Calculated properties

compound  system  theory  work function [eV]
Hg3Li  film, in (0001) orientation,, around 7 angstroms thick, outermost mercury swapped out for zinc  DFT (LDA)  3.98